[r2SCAN+rVV10] amorphous Ga13Te32Se55 (at.%) (remark: a learned potential made the glass): harmonic vibrational heat capacity per unit mass at 500 K = 0.264 J/g·K, harmonic vibrational heat capacity per unit mass at 600 K = 0.265 J/g·K
[r2SCAN+rVV10] amorphous Si50Li25Sr25 oxide (remark: a learned potential made the glass): harmonic vibrational heat capacity per unit mass at 500 K = 0.825 J/g·K, harmonic vibrational heat capacity per unit mass at 600 K = 0.867 J/g·K
[r2SCAN+rVV10] amorphous Si92Mg8 oxynitride with 17% N (remark: a learned potential made the glass): harmonic vibrational heat capacity per unit mass at 100 K = 0.239 J/g·K, harmonic vibrational heat capacity per unit mass at 150 K = 0.392 J/g·K, harmonic vibrational heat capacity per unit mass at 200 K = 0.525 J/g·K, harmonic vibrational heat capacity per unit mass at 250 K = 0.638 J/g·K, harmonic vibrational heat capacity per unit mass at 300 K = 0.733 J/g·K, harmonic vibrational heat capacity per unit mass at 400 K = 0.877 J/g·K
[r2SCAN+rVV10] amorphous Si0.88Zr0.12O0.24N1.173 (remark: a learned potential made the glass): harmonic vibrational heat capacity per unit mass at 100 K = 0.166 J/g·K, harmonic vibrational heat capacity per unit mass at 150 K = 0.299 J/g·K, harmonic vibrational heat capacity per unit mass at 200 K = 0.421 J/g·K, harmonic vibrational heat capacity per unit mass at 250 K = 0.528 J/g·K, harmonic vibrational heat capacity per unit mass at 300 K = 0.619 J/g·K, harmonic vibrational heat capacity per unit mass at 400 K = 0.753 J/g·K
[r2SCAN+rVV10] amorphous (ZnO)0.702(SiO2)0.234(Ga2O3)0.064 (remark: a learned potential made the glass): harmonic vibrational heat capacity per unit mass at 100 K = 0.242 J/g·K, harmonic vibrational heat capacity per unit mass at 150 K = 0.346 J/g·K, harmonic vibrational heat capacity per unit mass at 200 K = 0.426 J/g·K, harmonic vibrational heat capacity per unit mass at 250 K = 0.487 J/g·K, harmonic vibrational heat capacity per unit mass at 300 K = 0.534 J/g·K, harmonic vibrational heat capacity per unit mass at 400 K = 0.597 J/g·K
[r2SCAN+rVV10] amorphous Ga66Zn18In8Sn8 oxide (remark: a learned potential made the glass): harmonic vibrational heat capacity per unit mass at 500 K = 0.546 J/g·K, harmonic vibrational heat capacity per unit mass at 600 K = 0.565 J/g·K
[r2SCAN+rVV10] amorphous Ge–Ti–O (28.7 at.% Ge, 4.7 at.% Ti and 66.7 at.% O) (remark: a learned potential made the glass): harmonic vibrational heat capacity per unit mass at 100 K = 0.229 J/g·K, harmonic vibrational heat capacity per unit mass at 150 K = 0.329 J/g·K, harmonic vibrational heat capacity per unit mass at 200 K = 0.408 J/g·K, harmonic vibrational heat capacity per unit mass at 250 K = 0.470 J/g·K, harmonic vibrational heat capacity per unit mass at 300 K = 0.520 J/g·K, harmonic vibrational heat capacity per unit mass at 400 K = 0.589 J/g·K
[r2SCAN+rVV10] amorphous Ge11Sb43Te21Se25 (at.%) (remark: a learned potential made the glass): harmonic vibrational heat capacity per unit mass at 100 K = 0.185 J/g·K, harmonic vibrational heat capacity per unit mass at 150 K = 0.208 J/g·K, harmonic vibrational heat capacity per unit mass at 200 K = 0.218 J/g·K, harmonic vibrational heat capacity per unit mass at 250 K = 0.223 J/g·K, harmonic vibrational heat capacity per unit mass at 300 K = 0.226 J/g·K, harmonic vibrational heat capacity per unit mass at 400 K = 0.229 J/g·K
[r2SCAN+rVV10] amorphous In89Hf11 oxide (remark: a learned potential made the glass): harmonic vibrational heat capacity per unit mass at 500 K = 0.397 J/g·K, harmonic vibrational heat capacity per unit mass at 600 K = 0.407 J/g·K
[r²SCAN] amorphous Co71Ta20Zr9 (at.%) (remark: a learned potential made the glass): harmonic vibrational heat capacity per unit mass at 100 K = 0.178 J/g·K, harmonic vibrational heat capacity per unit mass at 150 K = 0.227 J/g·K, harmonic vibrational heat capacity per unit mass at 200 K = 0.251 J/g·K, harmonic vibrational heat capacity per unit mass at 250 K = 0.263 J/g·K, harmonic vibrational heat capacity per unit mass at 300 K = 0.270 J/g·K, harmonic vibrational heat capacity per unit mass at 400 K = 0.278 J/g·K
[r2SCAN+rVV10] amorphous Si0.77Mg0.23O0.423N0.898 (remark: a learned potential made the glass): harmonic vibrational heat capacity per unit mass at 100 K = 0.207 J/g·K, harmonic vibrational heat capacity per unit mass at 150 K = 0.367 J/g·K, harmonic vibrational heat capacity per unit mass at 200 K = 0.511 J/g·K, harmonic vibrational heat capacity per unit mass at 250 K = 0.633 J/g·K, harmonic vibrational heat capacity per unit mass at 300 K = 0.735 J/g·K, harmonic vibrational heat capacity per unit mass at 400 K = 0.885 J/g·K
[r2SCAN+rVV10] amorphous In2O3–ZnO (56.2 mol% In2O3, 43.8 mol% ZnO) (remark: a learned potential made the glass): harmonic vibrational heat capacity per unit mass at 500 K = 0.440 J/g·K, harmonic vibrational heat capacity per unit mass at 600 K = 0.451 J/g·K
[r2SCAN+rVV10] amorphous Si77B18H5 (2.435 g/cm3) (remark: a learned potential made the glass): harmonic vibrational heat capacity per unit mass at 500 K = 0.928 J/g·K, harmonic vibrational heat capacity per unit mass at 600 K = 0.960 J/g·K
[r2SCAN+rVV10] amorphous Ge13As15Se72 (at.%) (remark: a learned potential made the glass): harmonic vibrational heat capacity per unit mass at 500 K = 0.315 J/g·K, harmonic vibrational heat capacity per unit mass at 600 K = 0.317 J/g·K
[r2SCAN+rVV10] amorphous C43B38Si19 (2.527 g/cm3) (remark: a learned potential made the glass): harmonic vibrational heat capacity per unit mass at 500 K = 1.27 J/g·K, harmonic vibrational heat capacity per unit mass at 600 K = 1.38 J/g·K
[r²SCAN] amorphous Mg70Cu28.5Au1.5 (at.%) (remark: a learned potential made the glass): harmonic vibrational heat capacity per unit mass at 500 K = 0.638 J/g·K, harmonic vibrational heat capacity per unit mass at 600 K = 0.643 J/g·K
[r2SCAN+rVV10] amorphous Si65N35 (2.564 g/cm3) (remark: a learned potential made the glass): harmonic vibrational heat capacity per unit mass at 100 K = 0.224 J/g·K, harmonic vibrational heat capacity per unit mass at 150 K = 0.387 J/g·K, harmonic vibrational heat capacity per unit mass at 200 K = 0.523 J/g·K, harmonic vibrational heat capacity per unit mass at 250 K = 0.631 J/g·K, harmonic vibrational heat capacity per unit mass at 300 K = 0.715 J/g·K, harmonic vibrational heat capacity per unit mass at 400 K = 0.832 J/g·K
[r²SCAN] amorphous Fe65Hf20Co9Si6 (at.%) (remark: a learned potential made the glass): harmonic vibrational heat capacity per unit mass at 100 K = 0.182 J/g·K, harmonic vibrational heat capacity per unit mass at 150 K = 0.238 J/g·K, harmonic vibrational heat capacity per unit mass at 200 K = 0.266 J/g·K, harmonic vibrational heat capacity per unit mass at 250 K = 0.281 J/g·K, harmonic vibrational heat capacity per unit mass at 300 K = 0.291 J/g·K, harmonic vibrational heat capacity per unit mass at 400 K = 0.300 J/g·K
[r2SCAN+rVV10] amorphous (La2O3)0.418(HfO2)0.44(ZrO2)0.071(TeO2)0.071 (remark: a learned potential made the glass): harmonic vibrational heat capacity per unit mass at 500 K = 0.354 J/g·K, harmonic vibrational heat capacity per unit mass at 600 K = 0.363 J/g·K
[r2SCAN+rVV10] amorphous (In2O3)0.504(Al2O3)0.265(ZrO2)0.23 (remark: a learned potential made the glass): harmonic vibrational heat capacity per unit mass at 500 K = 0.515 J/g·K, harmonic vibrational heat capacity per unit mass at 600 K = 0.533 J/g·K
[r2SCAN+rVV10] amorphous Si0.58Al0.42O1.347N0.296 (remark: a learned potential made the glass): harmonic vibrational heat capacity per unit mass at 100 K = 0.231 J/g·K, harmonic vibrational heat capacity per unit mass at 150 K = 0.392 J/g·K, harmonic vibrational heat capacity per unit mass at 200 K = 0.532 J/g·K, harmonic vibrational heat capacity per unit mass at 250 K = 0.649 J/g·K, harmonic vibrational heat capacity per unit mass at 300 K = 0.747 J/g·K, harmonic vibrational heat capacity per unit mass at 400 K = 0.890 J/g·K
[r2SCAN+rVV10] amorphous Si40N35H25 (2.564 g/cm3) (remark: a learned potential made the glass): harmonic vibrational heat capacity per unit mass at 500 K = 1.08 J/g·K, harmonic vibrational heat capacity per unit mass at 600 K = 1.17 J/g·K
[r2SCAN+rVV10] amorphous Hf61La39 oxynitride with 39% N (remark: a learned potential made the glass): harmonic vibrational heat capacity per unit mass at 100 K = 0.129 J/g·K, harmonic vibrational heat capacity per unit mass at 150 K = 0.181 J/g·K, harmonic vibrational heat capacity per unit mass at 200 K = 0.220 J/g·K, harmonic vibrational heat capacity per unit mass at 250 K = 0.248 J/g·K, harmonic vibrational heat capacity per unit mass at 300 K = 0.268 J/g·K, harmonic vibrational heat capacity per unit mass at 400 K = 0.293 J/g·K
[r2SCAN+rVV10] amorphous (SnO2)0.726(Ga2O3)0.19(ZnO)0.083 (remark: a learned potential made the glass): harmonic vibrational heat capacity per unit mass at 500 K = 0.482 J/g·K, harmonic vibrational heat capacity per unit mass at 600 K = 0.498 J/g·K